Computed values

formula  space group  theory  n_max − n_min  refractive index (RI)  measured
copper titanium oxide Cu4Ti3O8  #166  r²SCAN+U, of the electrons alone, at long wavelengths  0.108  2.616  -
barium magnesium molybdenum oxide Ba2MgMoO6  #225  r²SCAN+U, of the electrons alone, at long wavelengths  0.000  2.120  -
Sr(N3)F  #187  PBE0, of the electrons alone, at long wavelengths  0.342  1.553  -
ordered scheelite-type bismuth iron molybdate  -  HSE06, on the structure from r²SCAN+U, of the electrons alone, at long wavelengths  0.097  2.259  -
magnesium niobium oxide MgNb2O4  #194  r²SCAN, of the electrons alone, at long wavelengths  1.308  2.804  -
Be2(BO3)(OH)  #61  r²SCAN, of the electrons alone, at long wavelengths  0.074  1.594  size of the birefringence = 0.072 (hambergite, single crystal, at 589 nm, natural mineral), refractive index = 1.6 (hambergite)
SrBeSiO(BO3)2  #146  r²SCAN, of the electrons alone, at long wavelengths  0.107  1.567  -
MnTiO4  Cmmm  HSE06, on the structure from r²SCAN, of the electrons alone, at long wavelengths  0.293  2.679  -
barium magnesium fluoride Ba2MgF6  #164  r²SCAN0, of the electrons alone, at long wavelengths  0.004  1.530  -
YSc(BO3)2  R-3  r²SCAN, of the electrons alone, at long wavelengths  0.086  1.841  -
potassium niobium oxide KNbO2  #194  r²SCANh, of the electrons alone, at long wavelengths  1.159  2.777  -
zinc zirconium titanium nitride Zn3ZrTi2N6  #33  r²SCANh, of the electrons alone, at long wavelengths  0.071  2.569  -